DFT results

r2SCAN on r2SCAN+rVV10 geometries predicts that a surface O atom (bonded to 2 Hf, and to C of the adsorbate; 0.7 Å below the adsorbate-free surface's top heavy atom) beside intact adsorbed Co(CO)3(NO) on hydroxylated monoclinic HfO2 (-111) facet with 2.3 terminal OH and 2.3 μ-OH groups per nm² (adsorbate coverage of 0.76 per nm²) (remark: a bond of the surface opens) has a Bader charge of O (ground state) of -1.29 e and a Bader charge of O (with the core hole, counting its charge) of -0.78 e.